First-principles data

InSc4AlSb6 in Cm, using the InGa4AlSb6 cell parameters; PBE; calculated band gap: 0.00 eV